{"formula": "amorphous multicomponent oxide with In, Ga and Zn cations in a mole ratio of 4:1:1", "case": "O atom (bonded to 4 In at 2.16 to 2.24 Å), pristine, quenched model 7", "xc": "r2SCAN with semicore states", "remark": "such values missed their lab check; a learned potential made the glass; the sign means little, as η is near 1", "¹⁷O QCC (C_Q) [MHz]": 1.59}
{"formula": "amorphous multicomponent oxide with In, Ga and Zn cations in a mole ratio of 3:1:1", "case": "Zn atom (bonded to 4 O; 3.47 Å from the defect) at interstitial H (charge +1; as a hydroxyl; nearest metals Ga at 2.4 Å, Zn at 2.4 Å, Zn at 2.7 Å, In at 3.0 Å and In at 3.2 Å)", "xc": "r²SCAN", "remark": "not checked against measurements; a learned potential made the glass; without the cell's charged background, about 0.2 eV higher per unit of positive charge; with the core hole its sign may differ", "initial-state ΔBE(Zn 1s) vs. the Zn mean in the defect-free film [eV]": -0.45, "Zn 1s BE shift (initial state only, same atom, defective minus pristine) [eV]": 0.04}
{"formula": "3C-SiC", "sg": "F-43m", "case": "B on C's site next to a vacancy of C, 3C polytype, charge 0, spin 1/2, about Cs symmetry, nucleus: Si with 2 C at 1.86 to 1.87 Å and 1 B at 1.92 Å, 3.0 Å from the atom with the most spin", "xc": "PBEsol on HSE06 geometries", "remark": "not a gapped ground state in this method; the isotropic part lacks core polarization", "isotropic hyperfine constant a(²⁹Si) [MHz]": -48.0, "²⁹Si dipolar hyperfine coupling T (A∥ = a_iso + 2T) [MHz]": -5.73}
{"formula": "wurtzite gallium(III) nitride", "sg": "#186", "case": "complex of a substitutional Ca impurity at the Ga site and a substitutional Al impurity at the Ga site (Ca_Ga–Al_Ga), charge +1, spin 1, about C1 symmetry, nucleus: Al with 4 N at 1.85 to 1.91 Å, part of the defect, 4.0 Å from the atom with the most spin", "xc": "r2SCAN on HSE06 geometries", "²⁷Al quadrupolar coupling constant [MHz]": 3.13, "site spin magnetisation (Voronoi-cell integration) [electrons]": -0.001}
{"formula": "unmodified aluminum (111)", "case": "ordered monolayer of the phosphonic acid C4H11O3P (R-PO(OH)2 → RPO3* + H2, R = butyl)", "xc": "BEEF-vdW on rev-vdW-DF2 geometries", "remark": "not checked against measurements; a thicker slab binds a little more weakly; a small difference, which magnifies errors; at one density or more, the molecules pull a cation off the surface, and may etch it", "differential reaction energy per molecule from 4.15 to 4.84 molecules/nm² (negative = favorable) [eV]": -8.0}
{"formula": "Al(dmap)Cl adsorbed on Al-terminated Ni2Al3(10-11)", "case": "dmap: 1-dimethylamino-2-propoxide", "xc": "rev-vdW-DF2", "q_Bader(ads) [e]": -0.73, "adsorption-induced work function change at a coverage of one adsorbate per 1.21 nm² [eV]": -1.20, "highest unscaled harmonic adsorbate frequency ω_max [cm-1]": 3055}
{"formula": "gallium zinc oxide (amorphous, 2 Ga per 1 Zn)", "case": "O atom (neighbours Ga at 1.81 Å (which has 4 O), Ga at 1.87 Å (4 O), Ga at 1.92 Å (5 O)), defect-free, melt-quenched sample 7, broadened by 1 eV, energy scale aligned to the experimental peak of ZnO", "xc": "r2SCAN with a full core hole", "remark": "not checked against measurements; a learned potential made the glass", "absolute height of the 1st of 4 peaks in the oxygen K-edge absorption spectrum [Mb]": 1.03, "σ_peak (O K-edge, 2nd of 4 peaks) [Mb]": 0.87, "O K-edge absorption cross section at the 3rd of 4 peaks [Mb]": 0.62, "maximum cross-section of the 4th of 4 peaks in the O K-edge absorption spectrum [Mb]": 0.61}
{"formula": "rutile titania", "sg": "#136", "case": "substitutional Co impurity at the Ti site (Co_Ti), charge +2, spin 3/2, about Cs symmetry, nucleus: O with 1 Co at 1.81 Å and 2 Ti at 2.22 to 2.24 Å, 2.57 Å from the atom with the most spin", "xc": "r2SCAN on HSE06 geometries", "remark": "a lower, rearranged state exists; in a test radical the isotropic part was over 25% off the all-electron value", "isotropic ¹⁷O hyperfine constant A_iso [MHz]": -28.9, "anisotropic part b of the ¹⁷O hyperfine interaction (A∥ = a_iso + 2b) [MHz]": -32.9}
{"formula": "gas-phase ion-pair formation e⁻ + MgPhCl → MgCl⁻ + Ph⁺ + e⁻", "xc": "PBE0-D3(BJ)//ωB97X-D3(BJ)", "remark": "not checked against measurements", "reaction threshold energy from thermochemistry at 0 K [eV]": 9.65}
{"formula": "one Y atom on free-standing monolayer 1H-MoS2 with Nb in place of one Mo", "case": "where it lands", "xc": "r2SCAN+rVV10", "q_Bader(Y) [e]": 1.34, "site-projected moment of Y (Hirshfeld scheme) [μ_B]": 1.07, "total magnetic moment [μ_B]": 2, "shortest Y-S distance [Å]": 2.57, "shortest Y-Nb distance [Å]": 3.42}
{"formula": "transition state in the aqueous cleavage of the Si-H bond of Si(SiH3)3-H (a cluster model of silicon) by water", "case": "6 further explicit waters, in pure water, direct path with no adduct; at this point: Si-O forms, Si-H breaks and 4 H transfers", "xc": "B3LYP-D4/C-PCM", "d(Si–H) for the bond to the leaving group [Å]": 1.829, "imaginary frequency (absolute value) [cm-1]": 631, "length of the partially formed Si-O bond [Å]": 1.788, "angle between the incoming and leaving groups at the reaction center [deg]": 171}
{"formula": "cubic yttria", "case": "complex of a substitutional N impurity at the O site and a substitutional N impurity at the O site (N_O–N_O), charge +4, C1 symmetry, local vibrational mode: the only one, mainly a stretch of N-N", "xc": "r²SCAN", "fraction of the mode's kinetic energy on one of the two N atoms of the defect": 0.50, "fraction of the mode's kinetic energy on the other of the two defect N atoms": 0.50, "angle between ⟨100⟩ and the displacement of one of the two N atoms in the defect [deg]": 19}